First-principles data

When Na2Sn2Ge2O7 in P321 is calculated with DFT (r2SCAN), the density is 4.55 g/cm³ and the cohesive energy is 4.56 eV atom⁻¹.

When TaO(AsO4) in Cc is calculated with DFT (r2SCAN), the density is 5.87 g/cm³, the energy above the lowest-energy combination of other phases is -46 meV/atom and the cohesive energy is 5.79 eV atom⁻¹.

When BaPt3B2 in P6/mmm is calculated with DFT (PBE), the density is 13.44 g/cm³, the energy above the lowest-energy combination of other phases is 186 meV/atom, the cohesive energy is 5.54 eV atom⁻¹ and the density of states at the Fermi energy is 0.39 per eV per atom.

We ran r2SCAN+U on Li3V2(PO4)3 in R-3 and found that its density is 2.99 g/cm³ and its energy above the lowest-energy combination of other phases is 6 meV/atom.

When CaCo2Si2 in I4/mmm is calculated with DFT (r2SCAN), the density is 4.81 g/cm³, the energy above the lowest-energy combination of other phases is -48 meV/atom, the cohesive energy is 4.72 eV atom⁻¹ and the density of states at the Fermi energy is 0.32 per eV per atom.

We ran DFT (r2SCAN) on BiWO3 in Pm-3m and found that its density is 11.32 g/cm³, its energy above the lowest-energy combination of other phases is 629 meV/atom, its cohesive energy is 4.98 eV atom⁻¹ and its density of states at the Fermi energy is 0.58 per eV per atom.

When RhPS in P213 is calculated with DFT (r2SCAN), the density is 6.06 g/cm³, the energy above the lowest-energy combination of other phases is 17 meV/atom and the cohesive energy is 4.78 eV atom⁻¹. Experiment gives RhPS (pyrite type) a density of 6.14 g/cm³ (298 K, X-ray density).

We ran DFT (r2SCAN) on BaLaNb2O6 in Fm-3m and found that its density is 6.84 g/cm³, its energy above the lowest-energy combination of other phases is 131 meV/atom, its cohesive energy is 6.64 eV atom⁻¹ and its density of states at the Fermi energy is 0.28 per eV per atom.

When LiGaF4 in P2/c is calculated with DFT (r2SCAN), the density is 4.10 g/cm³ and the cohesive energy is 4.33 eV atom⁻¹.

When Ba2CuIrN2 in Pmmm is calculated with DFT (r2SCAN), the density is 7.68 g/cm³, the cohesive energy is 4.64 eV atom⁻¹ and the density of states at the Fermi energy is 0.30 per eV per atom.

When Lu2CdTe4 in Fd-3m is calculated with r2SCAN+rVV10, the density is 6.85 g/cm³, the energy above the lowest-energy combination of other phases is 10 meV/atom and the cohesive energy is 4.18 eV atom⁻¹.

We ran r2SCAN+rVV10 on LuAg3Sc2S6 in P-31m and found that its density is 5.56 g/cm³, its energy above the lowest-energy combination of other phases is 9 meV/atom and its cohesive energy is 4.87 eV atom⁻¹.